trigonal Br6 Li2 Th1 [P-31m, trigonal] by HSE06+D3(BJ) => elastic constant C13 8.18 GPa, elastic constant C33 27.20 GPa, elastic constant C44 6.44 GPa, Poisson's ratio (Hill average) 0.270
AuIrS2 [R-3m] by GGA-PBEsol => elastic constant C13 108.7 GPa, elastic constant C33 341.7 GPa, elastic constant C44 20.83 GPa, Poisson's ratio (Hill average) 0.368, longitudinal speed of sound in a polycrystal 4.328 km/s, transverse speed of sound in a polycrystal 1.975 km/s
AgPtNiZn [I$\bar{4}$m2] by GGA-PBEsol => elastic constant C13 160.8 GPa, elastic constant C33 230.2 GPa, elastic constant C44 65.74 GPa, Drude plasma energy (mean over directions) 6.147 eV, Drude plasma energy (in the basal plane) 6.064 eV, Drude plasma energy (along c) 6.311 eV
ordered In$_{0.5}$Al$_{1.5}$O$_{3}$ [R$\bar{3}$] by GGA-PBEsol => elastic constant C13 72.70 GPa, elastic constant C33 302.9 GPa, elastic constant C44 74.33 GPa, Poisson's ratio (Hill average) 0.255, longitudinal speed of sound in a polycrystal 8.229 km/s, transverse speed of sound in a polycrystal 4.720 km/s
AgAlTe$_{2}$ [P$\bar{4}$m2] by HSE => elastic constant C13 37.32 GPa, elastic constant C33 63.45 GPa, elastic constant C44 22.30 GPa, Poisson's ratio (Hill average) 0.331, longitudinal speed of sound in a polycrystal 3.628 km/s, transverse speed of sound in a polycrystal 1.825 km/s
SrMg$_{2}$H$_{6}$ [P4/mmm] by N12 => elastic constant C13 31.30 GPa, elastic constant C33 86.56 GPa, elastic constant C44 20.12 GPa, Poisson's ratio (Hill average) 0.247, longitudinal speed of sound in a polycrystal 6.130 km/s, transverse speed of sound in a polycrystal 3.555 km/s
ordered Mg$_{0.5}$Cd$_{0.25}$Zn$_{0.25}$O [P$\bar{4}$2m] by PBEsol+U => elastic constant C13 109.0 GPa, elastic constant C33 137.3 GPa, elastic constant C44 56.98 GPa, Poisson's ratio (Hill average) 0.368, longitudinal speed of sound in a polycrystal 5.962 km/s, transverse speed of sound in a polycrystal 2.725 km/s
LaTeF [P6$_{3}$/mmc] by GGA-PBEsol => elastic constant C13 42.16 GPa, elastic constant C33 113.4 GPa, elastic constant C44 45.43 GPa, Poisson's ratio (Hill average) 0.270, longitudinal speed of sound in a polycrystal 4.386 km/s, transverse speed of sound in a polycrystal 2.463 km/s
ordered Cd$_{0.75}$Zn$_{0.25}$S$_{0.75}$Te$_{0.25}$ [R3m] by vdW-DF => elastic constant C13 37.70 GPa, elastic constant C33 83.16 GPa, elastic constant C44 12.33 GPa, Poisson's ratio (Hill average) 0.368, longitudinal speed of sound in a polycrystal 3.857 km/s, transverse speed of sound in a polycrystal 1.760 km/s
Rb$_{2}$HgGeSe$_{4}$ [I$\bar{4}$2m] by GGA-PBEsol => elastic constant C13 8.73 GPa, elastic constant C33 67.18 GPa, elastic constant C44 6.24 GPa, Poisson's ratio (Hill average) 0.301, longitudinal speed of sound in a polycrystal 2.531 km/s, transverse speed of sound in a polycrystal 1.349 km/s
ordered Sc$_{0.2}$In$_{0.6}$Ga$_{0.2}$N [R3m] by GGA-PBEsol => elastic constant C13 90.75 GPa, elastic constant C33 263.8 GPa, elastic constant C44 43.18 GPa, Poisson's ratio (Hill average) 0.336, longitudinal speed of sound in a polycrystal 5.941 km/s, transverse speed of sound in a polycrystal 2.953 km/s
Pt$_{2}$CoAl [P4/mmm] by HSE => elastic constant C13 163.6 GPa, elastic constant C33 280.2 GPa, elastic constant C44 103.6 GPa, largest spin moment on one atom 2.106 μB, Poisson's ratio (Hill average) 0.329, longitudinal speed of sound in a polycrystal 4.640 km/s
CaMg$_{5}$P$_{4}$ [P$\bar{3}$m1] by r²SCAN => elastic constant C13 30.20 GPa, elastic constant C33 110.2 GPa, elastic constant C44 38.60 GPa, Poisson's ratio (Hill average) 0.261, longitudinal speed of sound in a polycrystal 6.978 km/s, transverse speed of sound in a polycrystal 3.971 km/s
ordered Sc$_{0.5}$In$_{0.25}$Al$_{0.25}$N [P3m1] by GGA-PBEsol => elastic constant C13 122.0 GPa, elastic constant C33 154.9 GPa, elastic constant C44 57.94 GPa, Poisson's ratio (Hill average) 0.349, longitudinal speed of sound in a polycrystal 6.971 km/s, transverse speed of sound in a polycrystal 3.357 km/s
Ag$_{3}$Ga [P$\bar{6}$m2] by r²SCAN => elastic constant C13 74.63 GPa, elastic constant C33 155.5 GPa, elastic constant C44 29.76 GPa, Poisson's ratio (Hill average) 0.364, longitudinal speed of sound in a polycrystal 3.780 km/s, transverse speed of sound in a polycrystal 1.746 km/s
Ba$_{2}$SH$_{2}$ [P$\bar{3}$m1] by GGA-PBEsol => elastic constant C13 25.71 GPa, elastic constant C33 62.60 GPa, elastic constant C44 21.56 GPa, Poisson's ratio (Hill average) 0.272, longitudinal speed of sound in a polycrystal 3.923 km/s, transverse speed of sound in a polycrystal 2.196 km/s